Crystal & System & Theory & Shortest bond distance between nickel and an aqua ligand [angstrom] & Longest Ni–OH2 bond length [angstrom] \\
\hline
aqueous species Ni(H2O)6³⁺ & doublet state, octahedral geometry & B3LYP-D4/C-PCM with no outer waters & 1.902 & 2.086 \\